LiBO2 (I-42d), Si on B's site
functional: HSE06
remark: further charges may be stable
transition level (+/−) above E_v: 7.24 eV
transition level (+/−) below E_c: 1.97 eV
double acceptor level (−/2−) above E_v: 8.93 eV
double acceptor level (−/2−) below E_c: 0.29 eV
triple acceptor level (2−/3−) above E_v: 9.17 eV
triple acceptor level (2−/3−) below E_c: 0.04 eV

wurtzite AlN (P63mc), C on N's site next to a vacancy of Al
functional: HSE06
remark: C_N–v_Al(-4) may not be converged; C_N–v_Al can rearrange into a lower defect
transition level (3−/4−) above E_v: 4.71 eV
transition level (3−/4−) below E_c: 0.89 eV

wurtzite gallium nitride (P63mc), Ca at the Ga position neighboring As at the N position
functional: HSE06
remark: As_N–Ca_Ga(+4) can rearrange into a lower defect; As_N–Ca_Ga(+4) may not be converged; As_N–Ca_Ga can rearrange into a lower defect; the host may rearrange around As_N–Ca_Ga(+4)
transition level (4+/3+) above E_v: 0.17 eV
transition level (4+/3+) below E_c: 3.03 eV

MgZn7Se8 (F-43m), Zn antisite on the Se site, 16e site (0.63, 0.63, 0.63)
functional: HSE06
double donor level (2+/+) above E_v: 1.52 eV
double donor level (2+/+) below E_c: 0.97 eV
donor level (+/0) above E_v: 1.75 eV
donor ionization energy (+/0): 0.74 eV
acceptor ionization energy (0/−): 2.37 eV
acceptor level (0/−) below E_c: 0.12 eV